Calculated properties

the reactant complex of the gas-phase ligand exchange MoCl5 + Zn(C2H5)2 → Mo(C2H5)Cl4 + Zn(C2H5)Cl, doublet; ωB97X-D3(BJ); r_Mo–Cl (bond cleaved in the reaction) 2.24 Å; bond order (Mayer) of the Mo–Cl bond broken on going from reactants to products 1.10; r_Zn–C (bond cleaved in the reaction) 1.97 Å; bond order (Mayer) of the Zn–C bond broken on going from reactants to products 0.96; Mo–C separation for the bond created by the reaction 4.13 Å; bond order (Mayer) of the Mo–C bond formed on going from reactants to products 0.00